Computed values

With DFT-r2SCAN, we obtain for La3Ru2 intermetallic (space group No. 167) a plasma frequency of 2.80 eV, a rms Fermi velocity of 4.55 ×10⁵ m/s, a resistivity times mean free path of 29.8 ×10⁻¹⁶ Ω m², a lowest plasma frequency of 2.61 eV, a highest plasma frequency of 3.16 eV and a resistivity times mean free path along best axis of 21.8 ×10⁻¹⁶ Ω m².
Calculations on β-magnesium silver antimonide with DFT-r2SCAN yield a plasma frequency of 2.10 eV, a rms Fermi velocity of 6.19 ×10⁵ m/s, a resistivity times mean free path of 70.5 ×10⁻¹⁶ Ω m², a lowest plasma frequency of 1.93 eV, a highest plasma frequency of 2.19 eV and a resistivity times mean free path along best axis of 68.0 ×10⁻¹⁶ Ω m².
Calculations on Y2MgRh4Sn3 intermetallic (space group No. 115) with DFT-r2SCAN yield a plasma frequency of 3.93 eV, a rms Fermi velocity of 4.63 ×10⁵ m/s, a resistivity times mean free path of 15.6 ×10⁻¹⁶ Ω m², a lowest plasma frequency of 3.65 eV, a highest plasma frequency of 4.06 eV and a resistivity times mean free path along best axis of 14.1 ×10⁻¹⁶ Ω m².
With DFT-r2SCAN, we obtain for Ti6Fe5Ir intermetallic (space group No. 71) a plasma frequency of 3.57 eV, a rms Fermi velocity of 4.02 ×10⁵ m/s, a resistivity times mean free path of 16.9 ×10⁻¹⁶ Ω m², a lowest plasma frequency of 3.46 eV, a highest plasma frequency of 3.67 eV and a resistivity times mean free path along best axis of 15.7 ×10⁻¹⁶ Ω m².
Calculations on Sc6AuAl3 (space group P21/m) with DFT-r2SCAN yield a plasma frequency of 1.54 eV, a rms Fermi velocity of 1.78 ×10⁵ m/s, a resistivity times mean free path of 40.3 ×10⁻¹⁶ Ω m², a lowest plasma frequency of 1.21 eV, a highest plasma frequency of 1.89 eV and a resistivity times mean free path along best axis of 26.5 ×10⁻¹⁶ Ω m².
With DFT-r2SCAN, we obtain for Sc3PtZn3Si2 (space group P-62m) a plasma frequency of 2.90 eV, a rms Fermi velocity of 3.63 ×10⁵ m/s, a resistivity times mean free path of 23.8 ×10⁻¹⁶ Ω m², a lowest plasma frequency of 2.73 eV, a highest plasma frequency of 3.20 eV and a resistivity times mean free path along best axis of 19.4 ×10⁻¹⁶ Ω m².
Calculations on La6Ru2Ir intermetallic (space group No. 12) with DFT-r2SCAN yield a plasma frequency of 2.35 eV, a rms Fermi velocity of 2.75 ×10⁵ m/s, a resistivity times mean free path of 26.7 ×10⁻¹⁶ Ω m², a lowest plasma frequency of 1.97 eV, a highest plasma frequency of 2.63 eV and a resistivity times mean free path along best axis of 23.0 ×10⁻¹⁶ Ω m².
With DFT-r2SCAN, we obtain for Pt2Ag2Au5 intermetallic (space group No. 2) a plasma frequency of 6.28 eV, a rms Fermi velocity of 8.61 ×10⁵ m/s, a resistivity times mean free path of 11.1 ×10⁻¹⁶ Ω m², a lowest plasma frequency of 5.85 eV, a highest plasma frequency of 6.51 eV and a resistivity times mean free path along best axis of 10.2 ×10⁻¹⁶ Ω m².
With DFT-r2SCAN, we obtain for the yttrium titanium germanide YTi2Ge2 (space group No. 139) a plasma frequency of 3.08 eV, a rms Fermi velocity of 4.66 ×10⁵ m/s, a resistivity times mean free path of 24.5 ×10⁻¹⁶ Ω m², a lowest plasma frequency of 2.54 eV, a highest plasma frequency of 3.32 eV and a resistivity times mean free path along best axis of 21.3 ×10⁻¹⁶ Ω m².
With DFT-r2SCAN, we obtain for CuAgAu4Zn2 intermetallic (space group No. 166) a plasma frequency of 8.21 eV, a rms Fermi velocity of 12.7 ×10⁵ m/s, a resistivity times mean free path of 9.57 ×10⁻¹⁶ Ω m², a lowest plasma frequency of 7.11 eV, a highest plasma frequency of 8.70 eV and a resistivity times mean free path along best axis of 8.69 ×10⁻¹⁶ Ω m².
Calculations on Ca7Pd4Sn13 intermetallic (space group No. 83) with DFT-r2SCAN yield a plasma frequency of 2.61 eV, a rms Fermi velocity of 4.06 ×10⁵ m/s, a resistivity times mean free path of 31.1 ×10⁻¹⁶ Ω m², a lowest plasma frequency of 2.04 eV, a highest plasma frequency of 3.48 eV and a resistivity times mean free path along best axis of 18.2 ×10⁻¹⁶ Ω m².
With DFT-r2SCAN, we obtain for CeNiGa2 intermetallic (space group No. 65) a plasma frequency of 3.32 eV, a rms Fermi velocity of 3.25 ×10⁵ m/s, a resistivity times mean free path of 16.1 ×10⁻¹⁶ Ω m², a lowest plasma frequency of 1.73 eV, a highest plasma frequency of 3.95 eV and a resistivity times mean free path along best axis of 11.4 ×10⁻¹⁶ Ω m².
Calculations on Ca4Pd2Ga3 intermetallic (space group No. 12) with DFT-r2SCAN yield a plasma frequency of 3.39 eV, a rms Fermi velocity of 4.90 ×10⁵ m/s, a resistivity times mean free path of 23.1 ×10⁻¹⁶ Ω m², a lowest plasma frequency of 2.91 eV, a highest plasma frequency of 4.07 eV and a resistivity times mean free path along best axis of 17.4 ×10⁻¹⁶ Ω m².
Calculations on La2RuCu2 intermetallic (space group No. 12) with DFT-r2SCAN yield a plasma frequency of 2.54 eV, a rms Fermi velocity of 2.78 ×10⁵ m/s, a resistivity times mean free path of 22.8 ×10⁻¹⁶ Ω m², a lowest plasma frequency of 2.25 eV, a highest plasma frequency of 2.81 eV and a resistivity times mean free path along best axis of 18.2 ×10⁻¹⁶ Ω m².
With DFT-r2SCAN, we obtain for Zr5Ni2Rh intermetallic (space group No. 140) a plasma frequency of 2.02 eV, a rms Fermi velocity of 1.51 ×10⁵ m/s, a resistivity times mean free path of 20.2 ×10⁻¹⁶ Ω m², a lowest plasma frequency of 1.85 eV, a highest plasma frequency of 2.10 eV and a resistivity times mean free path along best axis of 19.1 ×10⁻¹⁶ Ω m².
With DFT-r2SCAN, we obtain for Ba2Pt5Ga4 intermetallic (space group No. 69) a plasma frequency of 3.01 eV, a rms Fermi velocity of 4.95 ×10⁵ m/s, a resistivity times mean free path of 29.5 ×10⁻¹⁶ Ω m², a lowest plasma frequency of 2.06 eV, a highest plasma frequency of 3.88 eV and a resistivity times mean free path along best axis of 19.0 ×10⁻¹⁶ Ω m².
Calculations on CaHfPt2 intermetallic (space group No. 123) with DFT-r2SCAN yield a plasma frequency of 5.45 eV, a rms Fermi velocity of 6.65 ×10⁵ m/s, a resistivity times mean free path of 12.0 ×10⁻¹⁶ Ω m², a lowest plasma frequency of 4.95 eV, a highest plasma frequency of 5.68 eV and a resistivity times mean free path along best axis of 11.8 ×10⁻¹⁶ Ω m².
Calculations on La12Ni5Ga intermetallic (space group No. 71) with DFT-r2SCAN yield a plasma frequency of 2.05 eV, a rms Fermi velocity of 2.35 ×10⁵ m/s, a resistivity times mean free path of 29.6 ×10⁻¹⁶ Ω m², a lowest plasma frequency of 1.98 eV, a highest plasma frequency of 2.12 eV and a resistivity times mean free path along best axis of 27.1 ×10⁻¹⁶ Ω m².
Calculations on YHfAg6 (space group Pmm2) with DFT-r2SCAN yield a plasma frequency of 3.86 eV, a rms Fermi velocity of 4.90 ×10⁵ m/s, a resistivity times mean free path of 17.8 ×10⁻¹⁶ Ω m², a lowest plasma frequency of 3.35 eV, a highest plasma frequency of 4.53 eV and a resistivity times mean free path along best axis of 13.2 ×10⁻¹⁶ Ω m².
With DFT-r2SCAN, we obtain for HfW3Fe8 intermetallic (space group No. 156) a plasma frequency of 2.21 eV, a rms Fermi velocity of 1.64 ×10⁵ m/s, a resistivity times mean free path of 20.0 ×10⁻¹⁶ Ω m², a lowest plasma frequency of 1.99 eV, a highest plasma frequency of 2.31 eV and a resistivity times mean free path along best axis of 18.4 ×10⁻¹⁶ Ω m².
With DFT-r2SCAN, we obtain for Y8CN3S3 (space group No. 166) a plasma frequency of 3.34 eV, a rms Fermi velocity of 5.00 ×10⁵ m/s, a resistivity times mean free path of 23.6 ×10⁻¹⁶ Ω m², a lowest plasma frequency of 2.80 eV, a highest plasma frequency of 3.58 eV and a resistivity times mean free path along best axis of 21.0 ×10⁻¹⁶ Ω m².
With DFT-r2SCAN, we obtain for the strontium zinc indium germanide SrZn2InGe (space group No. 107) a plasma frequency of 4.73 eV, a rms Fermi velocity of 9.22 ×10⁵ m/s, a resistivity times mean free path of 21.5 ×10⁻¹⁶ Ω m², a lowest plasma frequency of 3.04 eV, a highest plasma frequency of 5.37 eV and a resistivity times mean free path along best axis of 17.0 ×10⁻¹⁶ Ω m².
Calculations on ScZrRu2 (space group Fm-3m) with DFT-r2SCAN yield a plasma frequency of 6.00 eV, a rms Fermi velocity of 7.73 ×10⁵ m/s and a resistivity times mean free path of 10.9 ×10⁻¹⁶ Ω m².
With DFT-r2SCAN, we obtain for Pt3CuZn2 intermetallic (space group No. 123) a plasma frequency of 7.16 eV, a rms Fermi velocity of 9.81 ×10⁵ m/s, a resistivity times mean free path of 9.71 ×10⁻¹⁶ Ω m², a lowest plasma frequency of 7.02 eV, a highest plasma frequency of 7.43 eV and a resistivity times mean free path along best axis of 9.57 ×10⁻¹⁶ Ω m².
Calculations on La3Mg2Al7 intermetallic (space group No. 166) with DFT-r2SCAN yield a plasma frequency of 2.98 eV, a rms Fermi velocity of 4.55 ×10⁵ m/s, a resistivity times mean free path of 27.2 ×10⁻¹⁶ Ω m², a lowest plasma frequency of 2.83 eV, a highest plasma frequency of 3.05 eV and a resistivity times mean free path along best axis of 26.4 ×10⁻¹⁶ Ω m².
With DFT-r2SCAN, we obtain for Sc3P2Se (space group No. 139) a plasma frequency of 4.29 eV, a rms Fermi velocity of 7.10 ×10⁵ m/s, a resistivity times mean free path of 19.2 ×10⁻¹⁶ Ω m², a lowest plasma frequency of 4.11 eV, a highest plasma frequency of 4.38 eV and a resistivity times mean free path along best axis of 18.5 ×10⁻¹⁶ Ω m².
Calculations on TaPd4In intermetallic (space group No. 12) with DFT-r2SCAN yield a plasma frequency of 4.39 eV, a rms Fermi velocity of 4.62 ×10⁵ m/s, a resistivity times mean free path of 13.1 ×10⁻¹⁶ Ω m², a lowest plasma frequency of 3.55 eV, a highest plasma frequency of 4.81 eV and a resistivity times mean free path along best axis of 11.3 ×10⁻¹⁶ Ω m².
With DFT-r2SCAN, we obtain for ScTi2Ir9 (space group P4/mmm) a plasma frequency of 5.31 eV, a rms Fermi velocity of 4.20 ×10⁵ m/s, a resistivity times mean free path of 8.17 ×10⁻¹⁶ Ω m², a lowest plasma frequency of 4.76 eV, a highest plasma frequency of 5.56 eV and a resistivity times mean free path along best axis of 7.37 ×10⁻¹⁶ Ω m².
With DFT-r2SCAN, we obtain for TmNiGe3 (space group Cmmm) a plasma frequency of 4.23 eV, a rms Fermi velocity of 7.05 ×10⁵ m/s, a resistivity times mean free path of 20.9 ×10⁻¹⁶ Ω m², a lowest plasma frequency of 2.59 eV, a highest plasma frequency of 4.94 eV and a resistivity times mean free path along best axis of 15.4 ×10⁻¹⁶ Ω m².
Calculations on the silver germanide Ag5Ge (space group No. 65) with DFT-r2SCAN yield a plasma frequency of 6.76 eV, a rms Fermi velocity of 10.2 ×10⁵ m/s, a resistivity times mean free path of 11.3 ×10⁻¹⁶ Ω m², a lowest plasma frequency of 6.43 eV, a highest plasma frequency of 7.21 eV and a resistivity times mean free path along best axis of 10.2 ×10⁻¹⁶ Ω m².
With DFT-r2SCAN, we obtain for La4Ni3Ru intermetallic (space group No. 25) a plasma frequency of 3.45 eV, a rms Fermi velocity of 3.82 ×10⁵ m/s, a resistivity times mean free path of 16.5 ×10⁻¹⁶ Ω m², a lowest plasma frequency of 2.28 eV, a highest plasma frequency of 3.95 eV and a resistivity times mean free path along best axis of 13.0 ×10⁻¹⁶ Ω m².
Calculations on Rh2SnBi intermetallic (space group No. 26) with DFT-r2SCAN yield a plasma frequency of 3.45 eV, a rms Fermi velocity of 6.57 ×10⁵ m/s, a resistivity times mean free path of 28.6 ×10⁻¹⁶ Ω m², a lowest plasma frequency of 2.59 eV, a highest plasma frequency of 4.62 eV and a resistivity times mean free path along best axis of 16.2 ×10⁻¹⁶ Ω m².